Task: estimate the OFR2 result for CuNi<sub>4</sub>Al<sub>5</sub> [P4/mmm].
Answer: atomic volume 11.9 Å^3/atom

Task: estimate the SOGGA11 result for La<sub>2</sub>Zn<sub>3</sub>Ge [Pmm2].
Answer: atomic volume 24.6 Å^3/atom

Task: estimate the DFT-PBEsol result for Cs<sub>2</sub>RbBr<sub>3</sub>F<sub>6</sub> [C2/m].
Answer: atomic volume 29.5 Å^3/atom

Q: What does DFT-r2SCAN give for SrAgO<sub>2</sub> [C2/m] (+1.2% uniaxial strain parallel to [001])?
A: The atomic volume is 15.5 Å^3/atom.

Task: estimate the r²SCAN-L result for Ni2AuGa [P4/mmm] (-1.2% biaxial strain in the (001) plane).
Answer: atomic volume 13.1 Å^3/atom

Q: What does SevenNet-0+D3(BJ) (machine-learned potential) give for BaAlGaB2O7 [R3]?
A: The atomic volume is 15.5 Å^3/atom.

Task: estimate the DFT-HSE06 result for Cu<sub>5</sub>Ag [F-43m].
Answer: atomic volume 13.4 Å^3/atom

Task: estimate the DFT-HSE06 result for Cs2OsO2Cl4 [C2/m].
Answer: atomic volume 28.6 Å^3/atom

Task: estimate the DFT-HSE06 result for La3SbBi2 [P-3m1].
Answer: atomic volume 35.9 Å^3/atom

Q: What does DFT-HSE06 give for In2Ga2N3As [Pmm2] (+3.6% biaxial strain in the (010) plane)?
A: The atomic volume is 16.6 Å^3/atom.

Q: What does mBEEF give for KCaAs [P4/nmm]?
A: The atomic volume is 33.8 Å^3/atom.

Q: What does DFT-r2SCAN give for Zr<sub>2</sub>Si<sub>3</sub>C<sub>5</sub> [Imm2]?
A: The atomic volume is 11.7 Å^3/atom.

Task: estimate the PET-MAD-S 1.6 (machine-learned potential) result for Hf2NbAg [P4/mmm].
Answer: atomic volume 19.8 Å^3/atom

Task: estimate the DFT-PBEsol result for CaMg<sub>2</sub>Ga<sub>4</sub> [I4/mmm].
Answer: atomic volume 19.7 Å^3/atom

Q: What does DFT-HSE06 give for NiAl3 [C2/m] (-1% uniaxial strain along [100]) (remark: doubtful: it relaxed to a cell whose proportions differ from the given one's by over 8%)?
A: The atomic volume is 14.1 Å^3/atom.

Q: What does optB88-vdW give for HgSb<sub>2</sub>Se<sub>2</sub>Cl<sub>2</sub> [C2/m]?
A: The atomic volume is 27.3 Å^3/atom.